Simulation summary

CrFe3Te4 (P-43m) (-3% biaxial strain in the (001) plane, other dimensions held) was studied in r2SCAN, where its density of states N(E) averaged over approximately E_F ± 0.2 eV equals 0.777 states/eV per atom, its spin polarization around the Fermi energy equals 5.87 % and its maximum local spin moment equals 2.649 μ_B.
Within LAK, Ta2NbN3 (P-6) (+1.5% biaxial strain in (0001), no Poisson relaxation) is found to have a density of states N(E) averaged over approximately E_F ± 0.2 eV of 0.091 states/eV per atom.
Hf2CAs (P6_3/mmc) (with the lattice vectors of Hf2CSb) was studied in TPSS, where its density of states N(E) averaged over approximately E_F ± 0.2 eV equals 0.536 states/eV per atom.
PtPdSi2 (P2_1/m) was studied in PBEsol, where its density of states N(E) averaged over approximately E_F ± 0.2 eV equals 0.237 states/eV per atom.